DFT results

formula & functional & remark & activation energy relative to the separately adsorbed reactants [eV] \\
\hline
surface step CH$_{3}$CHC(C)O* + O* → CH$_{2}$CHC(C)O* + OH* on the (321) face of molybdenum & optB88-vdW//rev-vdW-DF2 & the same calculation in rev-vdW-DF2 missed its lab check & 1.39 \\